Computed values

compound	case	theory	remark	result
the aqueous reaction HF + GeH(SiH3)3 → GeHF(SiH3)2 + SiH4	undissociated molecules at 1 mol/L in pure water, no explicit solvent	PBE0-D3(BJ)/SMD//B3LYP-D4	checked against only a few measurements; the continuum hydrates HF too weakly	ΔG$_{rxn}$ at 25 °C -7.2 kJ/mol
formation of GeH$_{3}$(OH) and GeCl$_{2}$(OH)$_{2}$ from HCl and GeCl(OH)$_{2}$(OGeH$_{3}$) in aqueous solution	pure water as a continuum only, non-dissociated solutes at 1 mol/L	DLPNO-CCSD(T)/CBS//B3LYP-D4 plus ωB97M-V/SMD solvation	checked against only a few measurements	ΔG$_{rxn}$ at 25 °C -22.5 kJ/mol
the aqueous reaction H3PO4 + Hf(OH)3(OAl(OH)2(H2O)) → P(O)(OH)2(OHf(OH)3) + Al(OH)3(H2O)	undissociated molecules at 1 mol/L in pure water, no explicit solvent	ωB97M-V/SMD//B3LYP-D4	checked against only a few measurements	ΔG$_{rxn}$ at 25 °C -13.1 kJ/mol; ΔE$_{rxn}$ (electronic) -6.7 kJ/mol
aqueous reaction H3PO4 + Zn(OH)(OIn(OH)2(H2O))(H2O)2 → P(O)(OH)2(OIn(OH)2(H2O)) + Zn(OH)2(H2O)2	pure water as a continuum only, non-dissociated solutes at 1 mol/L	LC-ωPBE-D3(BJ)/SMD//B3LYP-D4	checked against only a few measurements	ΔG$_{rxn}$ at 25 °C 16.2 kJ/mol
the aqueous reaction H2O2 + H8Si4 (SMILES [SiH2]1[SiH2][SiH2][SiH2]1) → H2O + H8OSi4 (SMILES O1[SiH2][SiH2][SiH2][SiH2]1)	undissociated molecules at 1 mol/L in pure water, no explicit solvent	ωB97M-V/C-PCM//B3LYP-D4	checked against only a few measurements	ΔG$_{rxn}$ at 25 °C -520.2 kJ/mol
aqueous reaction SiF3(N(SiH3)2) + H3PO4 → SiF3(OP(O)(OH)2) + SiH3(NHSiH3)	pure water as a continuum only, non-dissociated solutes at 1 mol/L	PBE0-D3(BJ)/SMD//B3LYP-D4	checked against only a few measurements	ΔG$_{rxn}$ at 25 °C -12.5 kJ/mol
the aqueous reaction H2O2 + GeH2(OH)(SnH3) → H2O + GeH2(OH)(OSnH3)	undissociated molecules at 1 mol/L in pure water, no explicit solvent	ωB97M-V/SMD//B3LYP-D4	checked against only a few measurements	ΔG$_{rxn}$ at 25 °C -358.6 kJ/mol; ΔE$_{rxn}$ (electronic) -371.7 kJ/mol
reaction H$_{3}$PO$_{4}$ + SiCl(SiH$_{3}$)$_{3}$ → HCl + Si(SiH$_{3}$)$_{3}$(OP(O)(OH)$_{2}$) in water	pure water as a continuum only, non-dissociated solutes at 1 mol/L	ωB97M-V/C-PCM//B3LYP-D4	checked against only a few measurements	ΔG$_{rxn}$ at 25 °C 18.0 kJ/mol
the aqueous reaction SiF3(N(SiH3)2) + H2O → SiF3(OH) + SiH3(NHSiH3)	undissociated molecules at 1 mol/L in pure water, no explicit solvent	LC-ωPBE-D3(BJ)/SMD//B3LYP-D4	checked against only a few measurements	ΔG$_{rxn}$ at 25 °C -33.6 kJ/mol
formation of SiH$_{3}$(OH) and SiF(OH)(OSiH$_{3}$)$_{2}$ from HF and Si(OH)(OSiH$_{3}$)$_{3}$ in aqueous solution	pure water as a continuum only, non-dissociated solutes at 1 mol/L	r2SCAN-D4/SMD//B3LYP-D4	checked against only a few measurements; the continuum hydrates HF too weakly	ΔG$_{rxn}$ at 25 °C -29.9 kJ/mol
formation of H$_{2}$O and GeF$_{2}$(GeH$_{3}$)(OGeH$_{3}$) from H$_{2}$O$_{2}$ and GeF$_{2}$(GeH$_{3}$)$_{2}$ in aqueous solution	pure water as a continuum only, non-dissociated solutes at 1 mol/L	r2SCAN-D4/SMD//B3LYP-D4	checked against only a few measurements	ΔG$_{rxn}$ at 25 °C -369.3 kJ/mol
formation of InCl(OH)$_{2}$(H$_{2}$O) and SbH$_{3}$ from HCl and In(OH)$_{2}$(SbH$_{2}$)(H$_{2}$O) in aqueous solution	pure water as a continuum only, non-dissociated solutes at 1 mol/L	DLPNO-CCSD(T)/CBS//B3LYP-D4 plus ωB97M-V/SMD solvation	checked against only a few measurements	ΔG$_{rxn}$ at 25 °C -35.0 kJ/mol